DFT results

Crystal; Symmetry; System; Theory; Electronic density of states near the Fermi level (within about 0.2 eV) [states/eV per atom]; Degree of spin polarisation around EF [%]; Largest local magnetic moment (spin contribution) [μ_B]
Sr₂GdO₄; Pbam, orthorhombic; (100)-oriented surface, 15.3 Å film; r2SCAN; 0.440; 100; 6.790